With HSE, we obtain for interstitial O near the a-HfO$_{2}$/a-InGaZn$_{4}$O$_{7}$ interface (2.8 Å into the amorphous InGaZn4O7 from interface 1, bonded to 1 In + 1 O + 1 Zn at charge +1, bonded to 1 Ga + 3 Zn at charge -2) (remark: one site in one model; the glass itself may hold the carrier; this method missed its lab check; includes rebonding) an energy of the vertical +1 → 0 charge transition level measured from the valence band edge of amorphous InGaZn$_{4}$O$_{7}$ of 2.37 eV, an ionic relaxation energy in charge state 0 after a vertical transition from charge state +1 of 1.54 eV and a ΔQ = (Σ m$_{i}$ ΔR_i²)^½ between charge states +1 and 0 of 5.0 amu^½ Å.